We ran SCAN+rVV10 on WNbSeTe$_3$ [No. 156] and found that its calculated band-gap energy is 0.00 eV.
We ran WC on MgTa$_4$InC$_2$ [No. 187] and found that its calculated band-gap energy is 0.00 eV.